Computed values

Within GAM, tetragonal Ti2V2Pt [I4/mmm, no. 139] is found to have a density of states within about 0.2 eV of the Fermi energy of 1.052 states/eV per atom. Within HSE, rhombohedral LaPtPdIn [R3m, no. 160] is found to have a density of states within about 0.2 eV of the Fermi energy of 0.482 states/eV per atom and an average Fermi velocity of 6.329 10⁵ m/s.